{"formula": "AlN", "case": "Zr-H pair (Zr_Al–H_i), net charge -1, electron spin 1/2, roughly Cs local symmetry", "xc": "PBEsol on HSE06 geometries", "net spin on all the Al atoms [electrons]": 0.24, "net spin on all the H atoms [electrons]": 0.06, "net spin on all the N atoms [electrons]": 0.27, "net spin on all the Zr atoms [electrons]": 0.43}
{"formula": "α-Al2O3", "case": "C-Hf pair (C_Al–Hf_Al), spin-1/2 center with charge +1 and roughly C3 symmetry", "xc": "DD-PBE0 on HSE06 geometries", "remark": "this charge is never the stable one", "net spin on all the Al atoms [electrons]": 0.04, "net spin on all the C atoms [electrons]": 0.69, "net spin on all the Hf atoms [electrons]": 0.00, "net spin on all the O atoms [electrons]": 0.27}